Calculated properties

- La3RhAl3Si2 [P-62m]: r2SCAN meta-GGA electrons per atom (filled shells, La 5d) 2.3, band centre from the Fermi level (filled shells, La 5d) -2.46 eV, electrons per atom (filled shells, La 4f) 0.2, band centre from the Fermi level (filled shells, La 4f) -1.86 eV, electrons per atom (filled shells, Rh 4d) 8.3, band centre from the Fermi level (filled shells, Rh 4d) -2.67 eV
- Sr3MoO6 [C2/m]: r²SCAN + spin-orbit coupling r2SCAN gap with the coupling 2.58 eV
- Pb1 Pu1 S4 Tl2 [P2/m, #10]: r²SCAN+rVV10 electron mass (at 8° from a) 8.1 m_e, electron mass (along b) 22 m_e, electron mass (at 8° from the normal to the ab plane) 41 m_e
- Al1 C2 Nb3 [P63/mmc, #194]: r2SCAN meta-GGA field gradient Vzz (Al) -4.10 ×10²¹ V/m², field gradient's asymmetry (Al) 0.00, quadrupole coupling size (Al) 14.5 MHz, highest NQR line (Al) 4.36 MHz, field gradient Vzz (C) -0.17 ×10²¹ V/m², field gradient's asymmetry (C) 0.00